DFT results

[r2SCAN meta-GGA] orthorhombic CaZnO2 in No. 33: net magnetic moment = 0.00 μB/atom
[r2SCAN+rVV10] FePd7 in I4/mmm: net magnetic moment = 0.72 μB/atom
[HSE06 hybrid DFT] NdHfSbO6 in P312 (remark: 4f moments left out): net magnetic moment = 0.00 μB/atom
[r2SCAN meta-GGA] tetragonal Tl2ZnSnTe4 in No. 121: net magnetic moment = 0.00 μB/atom